PET-OMat-S (machine-learned potential) predicts that Co$_{3}$In$_{2}$ intermetallic (R-3m) has a C44 of 31.68 GPa.
r²SCAN predicts that cristobalite-type germanium oxide (P4$_{1}$2$_{1}$2) has a C44 of 46.69 GPa, a Poisson's ratio ν$_{H}$ in the Hill approximation of 0.057, a longitudinal wave speed c$_{L}$ in a polycrystal of 3.735 km s⁻¹, a v$_{t}$ (polycrystal) of 2.559 km s⁻¹ and an elastic-constant Debye temperature T$_{D}$ of 338.6 K. As measured, GeO2 (amorphous) has a Poisson's ratio of 0.214 (glass) and a transverse speed of sound of 2.21 km/s (290 K). As measured, GeO2 (rutile, P42/mnm) has a longitudinal speed of sound of 8.56 km/s (298 K). As measured, GeO2 (tetragonal, P42/mnm) has a Debye temperature of 870 K.
SevenNet-0 (machine-learned potential) gives Cs$_{2}$Ga$_{2}$SO$_{3}$ (R-3m) a C44 of 14.26 GPa, a Poisson's ratio ν$_{H}$ in the Hill approximation of 0.331, a longitudinal wave speed c$_{L}$ in a polycrystal of 4.406 km s⁻¹, a v$_{t}$ (polycrystal) of 2.213 km s⁻¹ and an elastic-constant Debye temperature T$_{D}$ of 261.2 K.
PET-OMat-S (machine-learned potential) gives SrRuNO$_{2}$ (P4/mmm) a C44 of 77.90 GPa, a Poisson's ratio ν$_{H}$ in the Hill approximation of 0.297, a longitudinal wave speed c$_{L}$ in a polycrystal of 6.603 km s⁻¹, a v$_{t}$ (polycrystal) of 3.549 km s⁻¹ and an elastic-constant Debye temperature T$_{D}$ of 509.3 K.
PET-OMat-S (machine-learned potential) gives titanium niobium carbide (TiNbC$_{2}$) (P4/mmm) a C44 of 146.9 GPa, a Poisson's ratio ν$_{H}$ in the Hill approximation of 0.234, a longitudinal wave speed c$_{L}$ in a polycrystal of 8.899 km s⁻¹, a v$_{t}$ (polycrystal) of 5.243 km s⁻¹ and an elastic-constant Debye temperature T$_{D}$ of 781.2 K.
PET-OMat-S (machine-learned potential) gives cobalt nickel silicide (CoNi$_{4}$Si$_{10}$) (I4/m) a C44 of 58.61 GPa, a Poisson's ratio ν$_{H}$ in the Hill approximation of 0.357, a longitudinal wave speed c$_{L}$ in a polycrystal of 6.502 km s⁻¹, a v$_{t}$ (polycrystal) of 3.066 km s⁻¹ and an elastic-constant Debye temperature T$_{D}$ of 435.4 K.
vdW-DF-C09 gives Cu$_{2}$AgIn intermetallic (F-43m) a C44 of 58.63 GPa and a Poisson's ratio ν$_{H}$ in the Hill approximation of 0.427.
SevenNet-0 (machine-learned potential) predicts that GaAlNP (P3m1) has a C44 of 29.66 GPa.
PET-MAD-S 1.6+D3(BJ) (machine-learned potential) gives Ga$_{4}$Se$_{3}$S (P-6m2) a C44 of 9.95 GPa and a Poisson's ratio ν$_{H}$ in the Hill approximation of 0.254.
revPBE predicts that NaCl-type scandium bismuthide has a C44 of 19.72 GPa, a Poisson's ratio ν$_{H}$ in the Hill approximation of 0.276, a longitudinal wave speed c$_{L}$ in a polycrystal of 3.546 km s⁻¹, a v$_{t}$ (polycrystal) of 1.971 km s⁻¹ and an elastic-constant Debye temperature T$_{D}$ of 215.3 K.
PET-MAD-S 1.6 (machine-learned potential) predicts that La$_{2}$Ag$_{4}$MgTl intermetallic (P4/mmm) has a C44 of 6.51 GPa, a Poisson's ratio ν$_{H}$ in the Hill approximation of 0.445, a longitudinal wave speed c$_{L}$ in a polycrystal of 2.824 km s⁻¹, a v$_{t}$ (polycrystal) of 0.890 km s⁻¹ and an elastic-constant Debye temperature T$_{D}$ of 104.9 K.
GGA-PBEsol gives AlPt$_{3}$ intermetallic (Pm-3m) a C44 of 130.7 GPa, a Poisson's ratio ν$_{H}$ in the Hill approximation of 0.314, a longitudinal wave speed c$_{L}$ in a polycrystal of 4.768 km s⁻¹, a v$_{t}$ (polycrystal) of 2.482 km s⁻¹ and an elastic-constant Debye temperature T$_{D}$ of 338.9 K.
GGA-PBE gives half-Heusler HfPtGe a C44 of 77.53 GPa, a Poisson's ratio ν$_{H}$ in the Hill approximation of 0.322, a longitudinal wave speed c$_{L}$ in a polycrystal of 4.291 km s⁻¹, a v$_{t}$ (polycrystal) of 2.199 km s⁻¹ and an elastic-constant Debye temperature T$_{D}$ of 272.1 K.
GGA-PBE gives thallium gallium phosphide (TlGa$_{2}$P$_{3}$) (I-4m2) (using the TlIn$_{2}$P$_{3}$ cell parameters) (remark: doubtful) a C44 of 35.11 GPa, a Poisson's ratio ν$_{H}$ in the Hill approximation of 0.094, a longitudinal wave speed c$_{L}$ in a polycrystal of 3.872 km s⁻¹, a v$_{t}$ (polycrystal) of 2.592 km s⁻¹ and an elastic-constant Debye temperature T$_{D}$ of 280.6 K.
MACE-MPA-0 (machine-learned potential) predicts that Mg$_{2}$TiSiO$_{6}$ (R3) has a C44 of 77.11 GPa, a Poisson's ratio ν$_{H}$ in the Hill approximation of 0.264, a longitudinal wave speed c$_{L}$ in a polycrystal of 8.851 km s⁻¹, a v$_{t}$ (polycrystal) of 5.015 km s⁻¹ and an elastic-constant Debye temperature T$_{D}$ of 776.0 K.
PET-OMat-S (machine-learned potential) predicts that HfMoSi$_{2}$C$_{4}$ (P3m1) has a C44 of 23.66 GPa, a Poisson's ratio ν$_{H}$ in the Hill approximation of 0.353, a longitudinal wave speed c$_{L}$ in a polycrystal of 6.440 km s⁻¹, a v$_{t}$ (polycrystal) of 3.066 km s⁻¹ and an elastic-constant Debye temperature T$_{D}$ of 442.8 K.